Sn3Se4Te2 (P-3m1) / PBE+D3(BJ) / density of states N(E) averaged over approximately E_F ± 0.2 eV: 0.268 states/eV per atom
BaAl₂ZrO₆ (No. 123) / GW (G0W0@PBEsol) / computed energy band gap: 3.13 eV
In₃Al₅P₈ (No. 8) / optB88-vdW / direction-averaged hole mass m_h (harmonic mean): 0.301 mₑ
Cs2AuInBr6 (P4/mmm), on the lattice of Cs2AuInI6 / PBEsol / average nearest-neighbour interatomic distance: 3.026 Å / average Br-site bond length (2 nearest neighbors): 2.921 Å